Calculated properties

CoPd8 in I4/mmm
functional: r2SCAN
d ln M/d ln V: 0.43
modulus of hydrostatic compression: 181 GPa

SrAl2 in P4/nmm
functional: r2SCAN
ΔH_f: -0.3 eV atom⁻¹

stibnite antimony trisulfide in Pnma, no. 62
functional: r²SCAN+rVV10
antimony 5s occupation number per atom: 1.9
occupied Sb 5s band center relative to the valence band maximum: -8.08 eV
antimony 5p occupation number per atom: 2.4
sulfur 3p occupation number per atom: 4.6
occupied S 3p band center relative to the valence band maximum: -2.64 eV

Rb2HPO4 in P2_1, no. 4
functional: r2SCAN
electron effective mass m*: 0.49 m₀

C4H5O3F3 in P-1
functional: r²SCAN+SOC
valence-band spin splitting Δ_v: 0.00 meV
α (VB spin splitting): 0.00 eV Å
CB spin splitting: 0.00 meV
coefficient α of the linear-in-k spin splitting in the conduction band: 0.00 eV Å

Rh2B in Pnma, no. 62
functional: r2SCAN
rhodium 4d occupation number per atom: 8.1
centroid of the occupied Rh 4d PDOS (E_F = 0): -3.15 eV
boron 2p occupation number per atom: 2.3
centroid of the occupied B 2p PDOS (E_F = 0): -4.62 eV

Y3CoAg2 in Cmmm, no. 65
functional: r2SCAN
calculated energy band gap: 0.0 eV

SrPuO4 in C2/m
functional: r²SCAN+U
net magnetic moment μ: 0.3 μB per atom

MnTi3Te6 in R-3, no. 148
functional: r²SCAN+SOC
magnetocrystalline anisotropy K: -0.48 MJ/m³
MCA energy: -0.20 meV per magnetic atom
spin contribution to the magnetization: 0.13 T

YPt3Sn in I4mm, no. 107
functional: r2SCAN
density of states at the Fermi level: 0.47 per eV per atom

NbRhP in Pnma, no. 62
functional: r2SCAN
ρλ figure of merit along the worst transport axis: 18.4 ×10⁻¹⁶ Ω m²

Ti3Fe8In in R3m, no. 160
functional: r2SCAN
indium 5p occupation number per atom: 2.8
centroid of the occupied In 5p PDOS (E_F = 0): -3.58 eV